Calculated properties

- Al2InGaO6 (space group R3), -1.6% uniaxial strain along [11-20]: DFT (PBEsol) a-axis length 5.025 Å, c-axis lattice parameter 13.39 Å, crystal density 5.756 g cm⁻³, mean distance to the closest neighbouring atom 1.901 Å, shortest bond length from In to its first coordination sphere 2.063 Å, distance from In to its farthest first-shell neighbor 2.304 Å
- tetragonal La$_2$BiAlO$_6$ (space group P4/mmm): LAK (remark: doubtful) DOS within ~0.2 eV of E$_F$ 0.239 states/eV per atom